{"formula": "alpha-cristobalite-like carbon dioxide", "case": "-3.6% biaxial strain in the (001) plane", "xc": "PET-OMat-S (machine-learned potential)", "strain energy Es [meV per atom]": 22.39, "avg. in-plane stress (+ = tension) [GPa]": -13.42}
{"formula": "Ti₃Mo₃Al₂C₄", "sg": "P3m1, no. 156", "case": "+2% biaxial strain in the (10-10) plane", "xc": "PET-OMat-S (machine-learned potential)", "strain energy Es [meV per atom]": 11.36, "avg. in-plane stress (+ = tension) [GPa]": 6.949}
{"formula": "orthorhombic ZnSiN2", "sg": "Pna21", "case": "+2.4% biaxial strain in the (010) plane, other dimensions held", "xc": "r2SCAN", "strain energy Es [meV per atom]": 17.95, "avg. in-plane stress (+ = tension) [GPa]": 11.37}
{"formula": "trigonal GST", "case": "+1.2% shear strain between [0001] and [1-100]", "xc": "rev-vdW-DF2", "strain energy Es [meV per atom]": 0.459, "shear stress σs [GPa]": 0.418}
{"formula": "ordered RuGe₀.₅Si₀.₅", "sg": "P2₁, no. 4", "case": "+1.6% uniaxial strain along [010]", "xc": "PBE", "strain energy Es [meV per atom]": 1.533, "σ (uniaxial, tension positive) [GPa]": 2.329}
{"formula": "Ga2AlP2As", "sg": "P3m1", "case": "+1% uniaxial strain along [1-100]", "xc": "PBEsol", "strain energy Es [meV per atom]": 0.778, "σ (uniaxial, tension positive) [GPa]": 1.256}
{"formula": "α2-Ti₃Ga", "case": "+0.75% uniaxial strain along [11-20]", "xc": "AM05", "strain energy Es [meV per atom]": 0.172, "σ (uniaxial, tension positive) [GPa]": 0.775}
{"formula": "Al8C4S3O", "sg": "R3m", "case": "+1% biaxial strain in the (0001) plane", "xc": "PET-OMat-S (machine-learned potential)", "strain energy Es [meV per atom]": 2.694, "avg. in-plane stress (+ = tension) [GPa]": 2.808}